Simulation summary

compound & case & theory & d(Cl–Si) for the bond to the surface before the kick [angstrom] & Bader charge on the kicked Cl atom before the kick [e] \\
\hline
Si(100)-(2×1), with one OH and one H on each dimer, and every OH on the same side of the row, then modified (OH replaced by Cl: 1.7 per nm²) & recoil ejection of Cl from the surface, kick along the outward normal to the Cl atom, which has 1 Cl-Si bond to the surface and lies 0.10 Å below the highest atom, 1.18 nm² cell at 0 K & r²SCAN & 2.10 & -0.76 \\